| compound | symmetry | case | functional | remark | ΔHf (EF = E_VBM + Eg/2) [eV] |
|---|---|---|---|---|---|
| CuIn2PS2 | I-4m2 | Cu on In's site, in the growth that favours it most | r2SCAN with HSE06 band edges | further charges may be stable | 1.56 |
| ZrS2 | P63mc | N on S's site, site 2a at 0 0 0.12, in the growth that favours it most | r2SCAN+rVV10 with HSE06 band edges | further charges may be stable | 1.26 |
| β-PbO | Pbcm | S on O's site, in the growth that favours it most | r2SCAN+rVV10 with HSE06 band edges | further charges may be stable | 1.06 |
| S3 Sb4 Se3 | Pmc2_1, #26 | missing S atom (VS), 2b site (0.5, 0.45, 0.27), under growth conditions most favorable to the defect | r2SCAN+rVV10 with HSE06 band edges | further charges may be stable | 0.58 |
| Cd1 Mg3 Te4 | P-4m2, #115 | missing Te atom (VTe), 2g site at (0, 0.5, 0.63), under growth conditions most favorable to the defect | r2SCAN+rVV10 with HSE06 band edges | - | 2.02 |
| As4 Cd1 Ge1 In2 | I-42m, #121 | Al-for-Ge substitution (AlGe), growth conditions giving the lowest defect formation energy | r2SCAN+rVV10 with HSE06 band edges | - | 0.35 |
| AgInTeS | Cc | In vacancy, in the growth that favours it most | r2SCAN+rVV10 with HSE06 band edges | further charges may be stable | 2.08 |
| Sr2MgTeO6 | C2/m | Mg on Te's site, in the growth that favours it most | r2SCAN with HSE06 band edges | further charges may be stable | 3.87 |
| high-temperature monoclinic BiPO4 | - | missing Bi atom (VBi), growth conditions giving the lowest defect formation energy | r2SCAN with HSE06 band edges | - | 1.72 |
| F2 Ge2 Ho3 Li1 O8 | C2/c, #15 | F antisite on the O site (FO), 8f site at (0.23, 0.41, 0.67), most favorable growth conditions for the defect | r2SCAN with HSE06 band edges | - | 0.62 |
| Cu1 La3 Se7 Si1 | P6_3, #173 | F-for-Se substitution (FSe), 6c position, (x, y, z) = (0.11, 0.58, 0.73), growth chemical potentials minimizing the defect's E_form | r2SCAN+rVV10 with HSE06 band edges | - | 1.24 |
| Ir2 S3 | Pbcn, #60 | Cu at an interstitial site (Cu_i), growth conditions giving the lowest defect formation energy | r2SCAN with HSE06 band edges | - | 2.66 |